DFT results

| Formula | Case | Theory | Remark | Thermodynamic threshold (T = 0 K) [eV] |
|---|---|---|---|---|
| dissociative electron ionization of gaseous Mo(allyl) to Mo⁺, an allyl radical and 2 electrons | - | ωB97M-V//ωB97X-D3(BJ) | not checked against measurements | 8.68 |
| gas-phase dissociative ionization e⁻ + CoCl2(py) → CoCl2 + pyridine⁺ + 2 e⁻ | py: pyridine | ωB97M-V//ωB97X-D3(BJ) | not checked against measurements | 10.41 |